Calculated properties

Crystal & Space group & Case & Theory & Remark & Ratio of this step's formation energy per length to that of the close-packed B-type step with a triangular microfacet & E_step per unit length (extrapolated to L → ∞ from terrace widths L = 4.9–12.2 Å) [meV/Å] \\
\hline
cubic nickel & Fm-3m & [11-2]-oriented open step edge on the (111) face, single-layer height, without reconstruction & GGA-PBEsol & the same calculation in r2SCAN+rVV10 missed its lab check & 1.19 & 200.1 \\